DFT results

the gas-phase bond fission of NbO₂ yielding NbO + O was studied in CCSD(T)//ωB97X-D3(BJ) (remark: not checked against measurements; some of this molecule's thresholds have a large triples correction), where its bond dissociation energy (BDE) at 0 K equals 6.65 eV.

the gas-phase dissociation MoMeF3 → MoMeF2 + F was studied in B2GP-PLYP-D3(BJ)//ωB97X-D3(BJ) (remark: not checked against measurements), where its bond dissociation energy (BDE) at 0 K equals 5.08 eV.

the gas-phase dissociation C5F12 → n-C4F9 + CF3 (parent molecule: perfluoropentane) was studied in B2GP-PLYP-D3(BJ)//ωB97X-D3(BJ) (remark: not checked against measurements), where its bond dissociation energy (BDE) at 0 K equals 3.73 eV.

the gas-phase dissociation IrCp(PH3) → Ir(PH3) + Cp was studied in B2GP-PLYP-D3(BJ)//ωB97X-D3(BJ) (remark: not checked against measurements), where its bond dissociation energy (BDE) at 0 K equals 3.30 eV.

Within ωB97M-V//ωB97X-D3(BJ), the gas-phase bond fission of ZrH₂F₂ yielding ZrH₂F + F (remark: not checked against measurements) is found to have a bond dissociation energy (BDE) at 0 K of 6.90 eV.

the gas-phase dissociation NbH4 → NbH3 + H was studied in ωB97M-V//ωB97X-D3(BJ) (remark: not checked against measurements; a structure keeps a stray imaginary mode), where its bond dissociation energy (BDE) at 0 K equals 2.73 eV.

the gas-phase dissociation 4-FC6H4NH2 → C6H4F (SMILES Fc1cc[c]cc1) + NH2 (parent molecule: 4-fluoroaniline) was studied in CCSD(T)//ωB97X-D3(BJ) (remark: not checked against measurements), where its bond dissociation energy (BDE) at 0 K equals 4.39 eV.

the gas-phase dissociation SnMe2Cl2 → SnMe2Cl + Cl was studied in r²SCAN-D4//ωB97X-D3(BJ) (remark: not checked against measurements), where its bond dissociation energy (BDE) at 0 K equals 3.99 eV.

the gas-phase dissociation 1-C4F8 → CF3CFCFCF2 + F (parent molecule: octafluoro-1-butene) was studied in B2GP-PLYP-D3(BJ)//ωB97X-D3(BJ) (remark: not checked against measurements), where its bond dissociation energy (BDE) at 0 K equals 4.47 eV.

Within r²SCAN-D4//ωB97X-D3(BJ), the gas-phase bond fission of PdI₂ yielding PdI + I (remark: not checked against measurements; includes a large, rough spin-orbit shift) is found to have a bond dissociation energy (BDE) at 0 K of 1.85 eV.

Within PBE0-D3(BJ)//ωB97X-D3(BJ), the gas-phase dissociation BMe(PH3) → BMe + PH3 (remark: not checked against measurements; a ground state's spin is unsure) is found to have a bond dissociation energy (BDE) at 0 K of 0.67 eV.

Within ωB97M-V//ωB97X-D3(BJ), the gas-phase dissociation MnMe → Mn + CH3 (remark: not checked against measurements; a ground state's spin is unsure) is found to have a bond dissociation energy (BDE) at 0 K of 1.18 eV.

the gas-phase bond fission of SnHCl₂ yielding SnHCl + Cl was studied in B2GP-PLYP-D3(BJ)//ωB97X-D3(BJ) (remark: not checked against measurements), where its bond dissociation energy (BDE) at 0 K equals 2.37 eV.

Within B2GP-PLYP-D3(BJ)//ωB97X-D3(BJ), bond breaking in a free CdH molecule to give neutral Cd and H atoms (remark: not checked against measurements) is found to have a bond dissociation energy (BDE) at 0 K of 0.61 eV.

the gas-phase dissociation MoCp2F2 → MoCpF2 + Cp was studied in PBE0-D3(BJ)//ωB97X-D3(BJ) (remark: not checked against measurements; a ground state's spin is unsure), where its bond dissociation energy (BDE) at 0 K equals 2.39 eV.

Within CCSD(T)//ωB97X-D3(BJ), the gas-phase dissociation ZrMeCl → ZrMe + Cl (remark: not checked against measurements; a ground state's spin is unsure; spin-contaminated) is found to have a bond dissociation energy (BDE) at 0 K of 5.08 eV.